[r²SCAN on r²SCAN+rVV10 geometries] hydroxyl-covered monoclinic ZrO2(001) with a bridging OH density of 7.5 × 10¹⁴ cm⁻², O atom (in C2H3O2; bonded to C, and to Zr of the surface) of reacted acetic acid (split into C2H3O2 (on Zr) and H (on O)), adsorbate coverage of 0.93 per nm² (remark: other products may be lower): O Bader charge (ground state) = -1.28 e, final-state partial charge on O from Bader analysis, including the charge of the core hole = -0.74 e, increase in the adsorbate's Bader electron population with the core hole (an overestimate of the charge transfer) = 0.19
[r²SCAN on r²SCAN+rVV10 geometries] pristine monoclinic HfO2(001), O atom (bonded to Ru, and to 2 Hf of the surface; one of 2 alike) of intact adsorbed RuO4, adsorbate coverage of 0.95 per nm² (remark: the surface is metastable, as it has a lower form; a bond of the surface opens): O Bader charge (ground state) = -1.03 e, final-state partial charge on O from Bader analysis, including the charge of the core hole = -0.68 e, increase in the adsorbate's Bader electron population with the core hole (an overestimate of the charge transfer) = 0.43, initial-state O 1s CLS range over like atoms (max − min) = 0.10 eV